Task: estimate the harmonic transition-state theory on optB88-vdW//rev-vdW-DF2 result for *CH₂N → *HCN + *H on Al₃Ta(110) (Al-terminated) (remark: the same calculation in rev-vdW-DF2 missed its lab check on barriers; a lower minimum than the products' lies just after the saddle).
Answer: log10 kb (s⁻¹ per site, unit coverages) at 300 °C 8.0

Q: What does harmonic transition-state theory on RPBE//rev-vdW-DF2 give for the reaction Ru(tmm)(CO)2* → Ru(CO)2* + tmm* on Al-terminated RuAl(100) (tmm: trimethylenemethane)?
A: The log10 kb (s⁻¹ per site, unit coverages) at 300 °C is 5.8.

Task: estimate the harmonic transition-state theory on r2SCAN+rVV10//rev-vdW-DF2 result for the reaction RuH₂(PF₃)₄* + H* → RuH(PF₃)₄* + H₂* on the Ru(0001) surface (remark: the same calculation in rev-vdW-DF2 missed its lab check on barriers; a bond is so stretched that an adsorbate may be little more than its pieces; only an estimate, as no saddle converged).
Answer: log10 kb (s⁻¹ per site, unit coverages) at 300 °C -0.6

Q: What does harmonic transition-state theory on RPBE//rev-vdW-DF2 give for MoO₂Cl₂* + SiI₃* -> MoO₂Cl* + SiClI₃* on Si-terminated tetragonal MoSi₂ (112) (remark: the surface itself rearranges; an adsorbate has partly split; close to its periodic image, so may depend on the cell's size; only an estimate, as no saddle converged)?
A: The log10 kb (s⁻¹ per site, unit coverages) at 300 °C is -8.5.

Task: estimate the harmonic transition-state theory on RPBE//rev-vdW-DF2 result for the reaction Al(CH3CH(CH2)CH3)2(CH3)* → Al(CH3CH(CH2)CH3)2* + CH3* on Al-terminated Al3Ti(110) (remark: no saddle, as the path falls straight to the products; further bonds break past the saddle).
Answer: log10 kb (s⁻¹ per site, unit coverages) at 300 °C 6.2 and log10 γ at 300 °C, γ = reaction probability per gas-surface collision -10.8

Task: estimate the harmonic transition-state theory on optB88-vdW//rev-vdW-DF2 result for the reaction IrCl₃* + B* → IrCl₂* + BCl* on the Ir(111) surface (remark: the same calculation in rev-vdW-DF2 missed its lab check on barriers; a bond is so stretched that an adsorbate may be little more than its pieces).
Answer: log10 kb (s⁻¹ per site, unit coverages) at 300 °C -1.9

Task: estimate the harmonic transition-state theory on RPBE//rev-vdW-DF2 result for H loss from adsorbed CNH to give CN* and H* on β-Mo₂N(001) with Mo/N termination.
Answer: log10 kb (s⁻¹ per site, unit coverages) at 300 °C 3.6

Task: estimate the harmonic transition-state theory on RPBE//rev-vdW-DF2 result for COH(ads) → OH(ads) + C(ads) on mixed-terminated (Ni/Si) NiSi(111) (remark: the surface itself rearranges).
Answer: log10 kb (s⁻¹ per site, unit coverages) at 300 °C -4.4

Task: estimate the harmonic transition-state theory on rev-vdW-DF2 result for the reaction NH₂* + O* → NH* + OH* on Si-terminated CoSi₂(111) (remark: this method missed its lab check on barriers).
Answer: log10 kb (s⁻¹ per site, unit coverages) at 300 °C 13.1

Task: estimate the harmonic transition-state theory on r2SCAN+rVV10//rev-vdW-DF2 result for acac* + H₂O₂* → Hacac* + OOH* on Rh(111) (Hacac: acetylacetone (enol), acac: acetylacetonate) (remark: the same calculation in rev-vdW-DF2 missed its lab check on barriers; a bond is so stretched that an adsorbate may be little more than its pieces; the path may rise further; only an estimate, as no saddle converged; the slab's lower magnetic state isn't used).
Answer: log10 kb (s⁻¹ per site, unit coverages) at 300 °C 11.8

Q: What does harmonic transition-state theory on RPBE//rev-vdW-DF2 give for the reaction C6H6* → cyclo[CCHCHCHCHCH]* + H* on Si-terminated C54-TiSi2(111) precovered with 18.4 Si per nm² (supercell area of 1.36 nm²) (remark: the surface itself rearranges; the layer rearranges into a lower form than its reference; an adsorbed state may be short-lived; the layer is metastable; only an estimate, as no saddle converged)?
A: The log10 kb (s⁻¹ per site, unit coverages) at 300 °C is -0.7.

Task: estimate the harmonic transition-state theory on optB88-vdW//rev-vdW-DF2 result for the reaction HF* + O* → OH* + F* on Al-terminated θ-CuAl2(001) (remark: the same calculation in rev-vdW-DF2 missed its lab check on barriers).
Answer: log10 kb (s⁻¹ per site, unit coverages) at 300 °C 0.7